{"formula": "the reaction SiF* → F* + Si* on Si-terminated Mo3Si(110)", "xc": "r2SCAN+rVV10//rev-vdW-DF2", "remark": "not checked against measurements", "ΔE of reaction with adsorbates at infinite separation [eV]": -0.03}
{"formula": "SiH4* dissociation to SiH3* + H* over Br-precovered (8.8 nm⁻²), Si-terminated C54-TiSi2(111)", "case": "lateral cell area: 1.36 nm²", "xc": "r2SCAN+rVV10//rev-vdW-DF2", "remark": "not checked against measurements; the surface itself rearranges; the layer rearranges into a lower form than its reference; an adsorbed state may be short-lived; the layer has a lower arrangement that the search missed; the search may have missed a lower arrangement of the layer; may include a further rebuilding of the surface; the layer is metastable", "ΔE of reaction with adsorbates at infinite separation [eV]": 0.41}